First-principles data

When the band of the Si-O stretch of OH bonded to Si (3 modes per cell) at the reacting site after the step O-HfCl3* + MeNH2 → O-HfCl2(NHMe)* + HCl (earlier: HfCl4 binds at O-H and loses Cl as HCl) on Q³ α-cristobalite SiO2(101) surface (4.9 SiOH nm⁻²) (cell area 1.6 nm²) is calculated with r²SCAN+rVV10 (remark: not checked against measurements; the product may have lower forms), the surface-normal component of the infrared intensity per cell is 89 km/mol.